{"compound": "bare W(110)", "system": "reaction MoCl5 → MoCl4* + Cl* at a full inhibitor layer of phenol (bound by phenol → C6H5O* + ½ H2; 2.7 per nm²), less one molecule per cell,, 1.48 nm² cell, gas at 10 Pa", "method": "transition-state theory on rev-vdW-DF2//r2SCAN+rVV10", "remark": "not checked against measurements; with estimated vibrations", "decadic logarithm of the rate coefficient in s⁻¹ for reaction out of the adsorbed state at 400 °C": 11.8}
{"compound": "a-HfO₂ with a surface OH coverage of 6.7 per nm²", "system": "reaction [C6H6N]* + HfCp(OMe)3 → OMe* + [C6H6N]Hf(C5H5)(OMe)2 (HfCp(OMe)3 = (cyclopentadienyl)trimethoxohafnium) at a full inhibitor layer of aniline (bound by aniline + OH* → C6H6N* + H2O; 4.2 per nm²), less one molecule per cell,, 1.19 nm² surface unit cell, gas-phase pressure of 10 Pa", "method": "transition-state theory on ωB97M-V//r2SCAN+rVV10", "remark": "not checked against measurements; from a constrained structure, not a true saddle; one patch of a glass that a learned potential made; the products lie above the transition state; with estimated vibrations", "decadic logarithm of the rate coefficient in s⁻¹ for reaction out of the adsorbed state at 250 °C": -2.7}
{"compound": "clean Rh(111)", "system": "reaction Hf(NMe2)4 → Hf(NMe2)3* + NMe2* (Hf(NMe2)4 = tetrakis(dimethylamido)hafnium) at a full inhibitor layer of aniline (bound by aniline → C6H6N* + ½ H2; 3.0 per nm²), 0.99 nm² surface unit cell, gas-phase pressure of 10 Pa", "method": "transition-state theory on optB88-vdW//r2SCAN+rVV10", "remark": "not checked against measurements; an unconfirmed saddle; its electronic state is in doubt; r2SCAN+rVV10's magnetism here may be an artefact; the inhibitors move aside, over an unknown barrier; with estimated vibrations", "decadic logarithm of the rate coefficient in s⁻¹ for reaction out of the adsorbed state at 250 °C": -6.0}
{"compound": "clean Ru(0001)", "system": "reaction [C2F3O2]* + HfCl4 → Cl* + [C2F3O2]HfCl3* at a full inhibitor layer of CF3COOH (bound by CF3COOH → C2O2F3* + ½ H2; 6.3 per nm²), 1.57 nm² surface unit cell, gas-phase pressure of 10 Pa", "method": "transition-state theory on optB88-vdW//r2SCAN+rVV10", "remark": "not checked against measurements; from a constrained structure, not a true saddle; the top may be a constrained point on the way into the layer; with estimated vibrations", "decadic logarithm of the rate coefficient in s⁻¹ for reaction out of the adsorbed state at 250 °C": -10.3, "common logarithm of the rate coefficient for the reverse process (per second) at 250 °C": -10.1, "log10 of the reactive uptake coefficient at 250 °C": -23.5}